First-principles data

According to r2SCAN meta-GGA, an In atom (bonded to 6 O; 2.96 Å from the defect) at an O vacancy holding two H (charge +2; as one H on metal and a hydroxyl; the missing O was bonded to 2 In, 1 Ga and 1 Zn; nearest metals In at 2.0 Å, Zn at 2.1 Å, Ga at 2.3 Å, In at 2.8 Å and Zn at 3.2 Å) in amorphous InGaZnO4 (remark: such values missed their lab check, which had only other elements; a learned potential made the glass) has a nuclear quadrupole interaction constant C_Q(¹¹⁵In) of -143 MHz and an asymmetry parameter η of the electric field gradient tensor of 0.77.